First-principles data

1. monoclinic ScZr3C4 (#13): r²SCAN Sc 3d PDOS per atom integrated over occupied states 1.7, Zr 4d PDOS per atom integrated over occupied states 2.7, C 2p PDOS per atom integrated over occupied states 3.3, occupied C 2p band centre relative to E_F -1.92 eV